- trigonal Co2AlSi2 in #164, point defect Zr_Al, 1 out of 9: HSE density of states N(E) averaged over approximately EF ± 0.4 eV 0.219 states/eV per atom
- cubic PtCuAl2 in #225, point defect V_Pt^×, supercell size: 32 atoms: WC density of states N(E) averaged over approximately EF ± 0.4 eV 0.238 states/eV per atom